Simulation summary

Calculations on HfZrN2O in I4mm with DFT (LDA) (remark: doubtful: it includes the strain energy of another functional's geometry) yield a formation energy from the elements of -2.50 eV per atom.
With DFT-r2SCAN, we obtain for Na5CuO2Te in P4/mmm an orientationally averaged effective hole mass (harmonic average) of 1.239 m_0.
Calculations on Na2TiTeO6 in R3 with GW (G0W0@HSE06) yield a calculated Eg of 5.57 eV.
With PBEsol+U+D3(BJ), we obtain for LiSr2AgO4 in P4/mmm a calculated lowest direct band-gap energy E_dir of 0.665 eV.